According to AM05, Sn3Si4Ge7 (space group R3m) (R3m-ordered, unlike-pair fraction 43%) has a configurational energy relative to the ordered R3m structure containing 29% unlike pairs of -0.511 meV/atom.